{"formula": "amorphous In-Ga-Zn-O (In:Ga:Zn = 3:2:1)", "case": "O atom (bonded to 1 In and 2 Ga; 2.15 Å from the defect) at interstitial H (charge +1; as a hydroxyl; nearest metals In at 2.5 Å, In at 2.5 Å, In at 2.6 Å, In at 3.1 Å and Ga at 3.3 Å)", "xc": "r²SCAN", "remark": "such values missed their lab check; a learned potential made the glass; the sign means little, as η is near 1", "nuclear quadrupole coupling constant C_Q of ¹⁷O [MHz]": 4.69, "asymmetry parameter of the nuclear quadrupole interaction": 0.92}